Crystal  Symmetry  Functional  Remark  Result
Ti4InC2Sb  P-6m2  DFT (r2SCAN)  -  wavelength of the reflectance dip 420 nm; dip reflectance 38 %
K2LiHoCl6  P2_1/c  r2SCAN+rVV10 shifted to the HSE06 gap  4f levels left out  photon energy at which the direct absorption coefficient reaches 1 μm⁻¹ 6.92 eV; calculated absorption onset relative to the band gap 0.04 eV; photon energy at which the direct absorption coefficient reaches 10 μm⁻¹ 7.00 eV; 589 nm absorption coefficient due to k-conserving transitions 0.00 per μm; theoretical maximum power conversion efficiency of a 0.5 μm thick solar cell from direct absorption 0.0 %